DFT-PBEsol predicts that monoclinic ordered Ba0.5Ca0.5Ag2S2 (space group C2/m, monoclinic) has an E_form of -0.89 eV per atom.
RPA@r2SCAN predicts that tetragonal CdGeSe2 (space group P4/mmm, tetragonal) has an E_form of -0.36 eV per atom.
AM05 predicts that orthorhombic AlCo2La2 (space group Immm, orthorhombic) (remark: doubtful: it includes the strain energy of another functional's geometry) has an E_form of -0.21 eV per atom.
MACE-MPA-0 (machine-learned potential) predicts that hexagonal HfNi6Sn (space group P-6m2, hexagonal) has an E_form of -0.32 eV per atom.
DFT (LDA) predicts that tetragonal AgInMnZn (space group P4mm, tetragonal) (remark: doubtful: it relaxed to a cell whose proportions differ from the given one's by over 8%) has an E_form of 0.12 eV per atom.
WC gives rhombohedral CaNi2Si (space group R-3m, rhombohedral) (remark: doubtful: it includes the strain energy of another functional's geometry) an E_form of -0.55 eV per atom.
PET-OMAD-S (machine-learned potential) gives tetragonal KLiTe2Zn (space group I-4m2, tetragonal) an E_form of -0.83 eV per atom.
r2SCAN+rVV10 gives trigonal ordered GeS1.25Te0.75 (space group P3m1, trigonal) an E_form of -0.13 eV per atom.
DFT-PBEsol gives SrVAsO6 (space group P312) an E_form of -2.21 eV per atom.
r2SCAN+SOC predicts that orthorhombic Al2MoRu3 (space group Cmmm, orthorhombic) has an E_form of -0.53 eV per atom.
DFT-PBEsol gives monoclinic B3InP2Sb2 (space group C2, monoclinic) an E_form of 0.20 eV per atom.
MACE-MPA-0 (machine-learned potential) predicts that tetragonal Au2InSn3 (space group P-4m2, tetragonal) has an E_form of -0.17 eV per atom.